r2SCAN+U predicts that LaCo2F7 (space group No. 4) has a density ρ of 5.05 g/cm³ and an E_hull (compound itself excluded from the hull) of 30 meV/atom. r2SCAN+rVV10 gives disilver telluride (space group No. 62) (spin-restricted) a density ρ of 8.41 g/cm³, an atomization energy per atom of 3.02 eV per atom and a D(E_F) of 0.019 per eV per atom. In experiments on Ag2Te (P21/c), the cohesive energy is 2.82 eV per atom (heats of formation). In experiments on Ag2Te (hessite, P21/c), the density is 8.5 g/cm³. r2SCAN+U predicts that MgTi3O4 (space group No. 225) has a density ρ of 3.74 g/cm³ and an E_hull (compound itself excluded from the hull) of 159 meV/atom. r2SCAN+rVV10 predicts that Ta3Ir3Bi2 (space group P21/c) has a density ρ of 15.57 g/cm³, an E_hull (compound itself excluded from the hull) of 67 meV/atom, an atomization energy per atom of 7.03 eV per atom and a D(E_F) of 0.46 per eV per atom. r2SCAN meta-GGA predicts that YTi4N5 (space group No. 1) has a density ρ of 5.29 g/cm³, an E_hull (compound itself excluded from the hull) of 78 meV/atom, an atomization energy per atom of 6.55 eV per atom and a D(E_F) of 0.31 per eV per atom. r2SCAN+rVV10 gives LiCuAl2Te4 (space group No. 82) a density ρ of 4.69 g/cm³, an E_hull (compound itself excluded from the hull) of 10 meV/atom and an atomization energy per atom of 3.51 eV per atom. r2SCAN meta-GGA predicts that Ca2SnPF3 (space group No. 164) has a density ρ of 3.77 g/cm³, an E_hull (compound itself excluded from the hull) of 11 meV/atom and an atomization energy per atom of 4.85 eV per atom. r2SCAN+rVV10 predicts that Mn6As2Te3 (space group Cmme) has a density ρ of 5.34 g/cm³, an E_hull (compound itself excluded from the hull) of 10 meV/atom and an atomization energy per atom of 3.61 eV per atom. r2SCAN meta-GGA predicts that CaPbO3 (space group R3c) has a density ρ of 6.92 g/cm³, an E_hull (compound itself excluded from the hull) of 25 meV/atom and an atomization energy per atom of 4.62 eV per atom. r2SCAN meta-GGA predicts that GaSiBO5 (space group No. 14) has a density ρ of 3.36 g/cm³, an E_hull (compound itself excluded from the hull) of 49 meV/atom and an atomization energy per atom of 6.04 eV per atom. r2SCAN+rVV10 predicts that LaYSiS5 (space group No. 15) has a density ρ of 3.59 g/cm³, an E_hull (compound itself excluded from the hull) of 41 meV/atom and an atomization energy per atom of 5.43 eV per atom. r2SCAN meta-GGA predicts that LiZr2S3 (space group No. 194) has a density ρ of 4.48 g/cm³, an E_hull (compound itself excluded from the hull) of 68 meV/atom, an atomization energy per atom of 5.36 eV per atom and a D(E_F) of 0.40 per eV per atom. r2SCAN meta-GGA predicts that Ti2CuBe3 (space group P63/mmc) has a density ρ of 4.44 g/cm³, an E_hull (compound itself excluded from the hull) of 0 meV/atom, an atomization energy per atom of 4.34 eV per atom and a D(E_F) of 0.44 per eV per atom. r2SCAN+rVV10 gives MoSbS4 (space group No. 1) a density ρ of 4.49 g/cm³, an E_hull (compound itself excluded from the hull) of 59 meV/atom and an atomization energy per atom of 4.09 eV per atom. r2SCAN meta-GGA gives PdHfO4 (space group No. 29) a density ρ of 8.85 g/cm³, an E_hull (compound itself excluded from the hull) of 44 meV/atom and an atomization energy per atom of 5.72 eV per atom. r2SCAN meta-GGA gives MgRu (space group No. 123) (spin-restricted) a density ρ of 6.82 g/cm³, an atomization energy per atom of 3.75 eV per atom and a D(E_F) of 1.408 per eV per atom. r2SCAN+U predicts that Li4Mn8Fe3GaO16 (space group No. 115) has a density ρ of 4.09 g/cm³ and an E_hull (compound itself excluded from the hull) of 24 meV/atom. r2SCAN meta-GGA predicts that tetragonal perovskite PbVO3 has a density ρ of 7.44 g/cm³, an E_hull (compound itself excluded from the hull) of 25 meV/atom and an atomization energy per atom of 5.33 eV per atom. r2SCAN+U gives Zn2Ni2O5 (space group No. 12) a density ρ of 6.15 g/cm³, an E_hull (compound itself excluded from the hull) of 52 meV/atom and a D(E_F) of 0.17 per eV per atom. r2SCAN meta-GGA gives SnGeSi2 (space group No. 122) a density ρ of 4.26 g/cm³, an E_hull (compound itself excluded from the hull) of 99 meV/atom and an atomization energy per atom of 4.02 eV per atom. r2SCAN+U predicts that Ba2NiPdO5 (space group No. 15) has a density ρ of 6.19 g/cm³ and an E_hull (compound itself excluded from the hull) of 54 meV/atom. DFT (PBEsol) gives YFe4Si2 (space group No. 58) a density ρ of 6.70 g/cm³, an E_hull (compound itself excluded from the hull) of 6 meV/atom and a D(E_F) of 0.77 per eV per atom. r2SCAN+rVV10 gives tungsten triselenide (space group No. 193) a density ρ of 7.38 g/cm³, an E_hull (compound itself excluded from the hull) of 333 meV/atom, an atomization energy per atom of 4.25 eV per atom and a D(E_F) of 0.69 per eV per atom. r2SCAN meta-GGA gives TaCr2Al (space group No. 225) a density ρ of 8.95 g/cm³, an atomization energy per atom of 4.72 eV per atom and a D(E_F) of 0.40 per eV per atom.